Calculated properties

Formula & Case & Functional & Remark & Result \\
\hline
reaction of Sn(CH$_{3}$)$_{2}$(OH)$_{2}$ with H$_{2}$O to form Sn(CH$_{3}$)(OH)$_{3}$ and CH$_{4}$ in the gas phase & - & CCSD(T)//ωB97X-D3(BJ) & - & enthalpy of reaction at 298 K -45.7 kJ mol⁻¹ \\
gas-phase abstraction by H from Zr(N(CH$_{3}$)$_{2}$)4, giving Zr(CH$_{3}$NCH$_{2}$)(N(CH$_{3}$)$_{2}$)3 + H$_{2}$ & - & PBE0-D3(BJ)//ωB97X-D3(BJ) & the same calculation in ωB97M-V missed its lab check on transition metals' reaction enthalpies & enthalpy of reaction at 298 K -60.6 kJ mol⁻¹ \\
the gas-phase ligand exchange Ni(CH2CHCH2)Cp + Al(C2H5)3 → Ni(C2H5)Cp + Al(CH2CHCH2)(C2H5)2 & - & PBE0-D3(BJ)//ωB97X-D3(BJ) & not checked against measurements & enthalpy of reaction at 298 K 81.9 kJ mol⁻¹ \\
gas-phase reaction Ru(EtCp)(dmpd) + SiH(NH2)3 → RuH(EtCp) + Si(NH2)3(CH(C(CH2)(CH3))2) & second reactant: a molecular model of a hydride on nitride; surface modeled: silicon nitride; dmpd: 2,4-dimethylpentadienyl & r²SCAN-D4//ωB97X-D3(BJ) & not checked against measurements & enthalpy of reaction at 298 K 303.9 kJ mol⁻¹ \\
gas-phase abstraction Ti(N(CH3)2)2Cl2 + OH → Ti(CH3NCH2)(N(CH3)2)Cl2 + H2O & - & r²SCAN-D4//ωB97X-D3(BJ) & the same calculation in ωB97M-V missed its lab check on transition metals' reaction enthalpies & enthalpy of reaction at 298 K -125.2 kJ mol⁻¹ \\
oxidative addition reaction Ir(Me-amd)(CO)(g) + SiH$_{2}$Cl$_{2}$(g) → IrH(Me-amd)(SiHCl$_{2}$)(CO)(g) & Me-amd: N,N'-dimethylacetamidinate & PBE0-D3(BJ)//ωB97X-D3(BJ) & the same calculation in ωB97M-V missed its lab check on transition metals' reaction enthalpies & enthalpy of reaction at 298 K -273.9 kJ mol⁻¹ \\
bimolecular gas-phase exchange WH$_{3}$Br$_{2}$ + SiH$_{4}$ → WH$_{4}$Br + SiH$_{3}$Br & - & r²SCAN-D4//ωB97X-D3(BJ) & not checked against measurements; strong spin-orbit coupling is left out & enthalpy of reaction at 298 K 77.6 kJ mol⁻¹ \\
the gas-phase reaction HfCp2Cl2 + Si(NH2)4 → Hf(NHSi(NH2)3)Cp2Cl + HCl & second reactant: a molecular model of an amino group; surface modeled: silicon nitride & ωB97M-V//ωB97X-D3(BJ) & not checked against measurements & enthalpy of reaction at 298 K 80.1 kJ mol⁻¹; reaction Gibbs energy Δ$_{r}$G at 100 °C and 1 bar 92.1 kJ mol⁻¹; reaction Gibbs energy Δ$_{r}$G at 200 °C and 1 bar 96.0 kJ mol⁻¹; reaction Gibbs energy Δ$_{r}$G at 300 °C and 1 bar 99.8 kJ mol⁻¹; reaction Gibbs energy Δ$_{r}$G at 400 °C and 1 bar 103.7 kJ mol⁻¹ \\
gas-phase reaction of NiCl$_{2}$ with CH$_{3}$CH$_{2}$I giving the oxidative-addition product Ni(C$_{2}$H$_{5}$)Cl$_{2}$I & - & CCSD(T)//ωB97X-D3(BJ) & the same calculation in ωB97M-V missed its lab check on transition metals' reaction enthalpies; spin-contaminated; a ground state's spin is unsure; a species has a lower, rearranged form & enthalpy of reaction at 298 K 67.7 kJ mol⁻¹ \\
gas-phase insertion ScCp2Cl + SiH2 → Sc(SiH2Cl)Cp2 & - & PBE0-D3(BJ)//ωB97X-D3(BJ) & the same calculation in ωB97M-V missed its lab check on transition metals' reaction enthalpies; the bond is only partly broken in the product & enthalpy of reaction at 298 K -184.9 kJ mol⁻¹ \\
the gas-phase protolysis Al(NH2)2Cl + NH3 → Al(NH2)3 + HCl & - & PBE0-D3(BJ)//ωB97X-D3(BJ) & - & enthalpy of reaction at 298 K 82.5 kJ mol⁻¹ \\
reaction of Sn(CH$_{3}$)Cl$_{3}$ with HCl to form SnCl$_{4}$ and CH$_{4}$ in the gas phase & - & ωB97M-V//ωB97X-D3(BJ) & - & enthalpy of reaction at 298 K -68.0 kJ mol⁻¹; reaction Gibbs energy Δ$_{r}$G at 100 °C and 1 bar -59.6 kJ mol⁻¹; reaction Gibbs energy Δ$_{r}$G at 200 °C and 1 bar -57.3 kJ mol⁻¹; reaction Gibbs energy Δ$_{r}$G at 300 °C and 1 bar -54.9 kJ mol⁻¹; reaction Gibbs energy Δ$_{r}$G at 400 °C and 1 bar -52.3 kJ mol⁻¹ \\
gas-phase Ir(EtCp)(CO)_2 + CH$_{3}$ ⟶ Ir(cyclo[C(CH$_{2}$CH$_{2}$)CHCHCHCH])(CO)$_{2}$ + CH$_{4}$ & - & ωB97M-V//ωB97X-D3(BJ) & this method missed its lab check on transition metals' reaction enthalpies & enthalpy of reaction at 298 K -15.1 kJ mol⁻¹; reaction Gibbs energy Δ$_{r}$G at 100 °C and 1 bar -14.8 kJ mol⁻¹; reaction Gibbs energy Δ$_{r}$G at 200 °C and 1 bar -14.8 kJ mol⁻¹; reaction Gibbs energy Δ$_{r}$G at 300 °C and 1 bar -14.8 kJ mol⁻¹; reaction Gibbs energy Δ$_{r}$G at 400 °C and 1 bar -14.8 kJ mol⁻¹ \\
reaction of SiH$_{2}$I$_{2}$ with HN(CH$_{3}$)$_{2}$ to form SiH$_{2}$IN(CH$_{3}$)$_{2}$ and HI in the gas phase & - & PW6B95-D3(BJ)//ωB97X-D3(BJ) & - & enthalpy of reaction at 298 K 8.9 kJ mol⁻¹ \\
the gas-phase oxidative addition RhH(PF3)3 + Si2H6 → RhH(SiH3)2(PF3)3 & - & PBE0-D3(BJ)//ωB97X-D3(BJ) & the same calculation in ωB97M-V missed its lab check on transition metals' reaction enthalpies & enthalpy of reaction at 298 K -134.9 kJ mol⁻¹ \\
reaction of SiCl$_{3}$CH$_{3}$ with HCl to form SiCl$_{4}$ and CH$_{4}$ in the gas phase & - & CCSD(T)//ωB97X-D3(BJ) & - & enthalpy of reaction at 298 K -69.0 kJ mol⁻¹ \\
the gas-phase protolysis IrF6 + H2O2 → Ir(OOH)F5 + HF & - & PBE0-D3(BJ)//ωB97X-D3(BJ) & the same calculation in ωB97M-V missed its lab check on transition metals' reaction enthalpies; spin-contaminated; strong spin-orbit coupling is left out & enthalpy of reaction at 298 K -83.5 kJ mol⁻¹ \\
gas-phase protolysis Ru(dmpd)2 + HI → Ru(dmpd)I + Hdmpd & Hdmpd: 2,4-dimethyl-1,3-pentadiene, dmpd: 2,4-dimethylpentadienyl & PBE0-D3(BJ)//ωB97X-D3(BJ) & the same calculation in ωB97M-V missed its lab check on transition metals' reaction enthalpies & enthalpy of reaction at 298 K 48.8 kJ mol⁻¹ \\
reaction of In(CH$_{3}$)(OH)$_{2}$ with H$_{2}$O to form In(OH)$_{3}$ and CH$_{4}$ in the gas phase & - & ωB97M-V//ωB97X-D3(BJ) & - & enthalpy of reaction at 298 K -29.7 kJ mol⁻¹; reaction Gibbs energy Δ$_{r}$G at 100 °C and 1 bar -20.9 kJ mol⁻¹; reaction Gibbs energy Δ$_{r}$G at 200 °C and 1 bar -18.8 kJ mol⁻¹; reaction Gibbs energy Δ$_{r}$G at 300 °C and 1 bar -16.7 kJ mol⁻¹; reaction Gibbs energy Δ$_{r}$G at 400 °C and 1 bar -14.6 kJ mol⁻¹ \\
the gas-phase abstraction CoH(PF3)4 + CH3 → Co(PF3)4 + CH4 & - & PW6B95-D3(BJ)//ωB97X-D3(BJ) & the same calculation in ωB97M-V missed its lab check on transition metals' reaction enthalpies & enthalpy of reaction at 298 K -167.6 kJ mol⁻¹ \\
reaction of WF$_{6}$ with CH$_{3}$CH$_{2}$OH to form W(CH$_{3}$CH$_{2}$O)F$_{5}$ and HF in the gas phase & - & PW6B95-D3(BJ)//ωB97X-D3(BJ) & the same calculation in ωB97M-V missed its lab check on transition metals' reaction enthalpies & enthalpy of reaction at 298 K -26.4 kJ mol⁻¹ \\
gas-phase abstraction Ru(acac)2(CO)2 + OH → Ru(CH3C(O)CHC(CH2)O)(acac)(CO)2 + H2O & acac: acetylacetonate & PBE0-D3(BJ)//ωB97X-D3(BJ) & the same calculation in ωB97M-V missed its lab check on transition metals' reaction enthalpies & enthalpy of reaction at 298 K -97.6 kJ mol⁻¹ \\
reaction of Ti(NH$_{2}$)$_{2}$Br$_{2}$ with NH$_{3}$ to form Ti(NH$_{2}$)$_{3}$Br and HBr in the gas phase & - & CCSD(T)//ωB97X-D3(BJ) & the same calculation in ωB97M-V missed its lab check on transition metals' reaction enthalpies & enthalpy of reaction at 298 K 78.6 kJ mol⁻¹ \\
gas-phase reaction CHCCHCCO → CHCCHC + CO & - & optB88-vdW//PBE0-D3(BJ) & not checked against measurements; a species has a lower, rearranged form & reaction enthalpy at 298 K 414.3 kJ mol⁻¹ \\